Calculated properties

Formula & Space group & System & Functional & Remark & E$_{vac}$ − E$_F$ [eV] \\
\hline
MnCoPt$_2$Ni$_2$ (001) surface & P2/m & d$_{slab}$ = 6.3 Å & BEEF-vdW & - & 5.18 \\
Y6GaTe5 & C2/m & (010) surface, 19.2 Å film & r²SCAN+D3(BJ)-ATM & - & 2.88 \\
Co$_2$Pd$_2$Ni$_3$ (100) surface & Imm2 & d$_{slab}$ = 5.1 Å & GGA-PBEsol & - & 4.61 \\
NbAuAl (11$\bar{2}$0) surface & P$\bar{6}$m2 & d$_{slab}$ = 6.6 Å & MS-B86bl & doubtful: the smearing may have much effect on the result & 4.51 \\